## Pd3PtNi6 [Pm, monoclinic]
MS1 results
remark: doubtful: it includes the strain energy of another functional's geometry
mixing enthalpy with respect to Pm Pt2Ni3 and Pm Pd2Ni3: 4.252 meV atom⁻¹